DFT results

r2SCAN+D3(BJ) predicts that SrN3I (space group P21/m) (remark: doubtful) has a hole mass (harmonic mean over directions) of 0.870 m_e.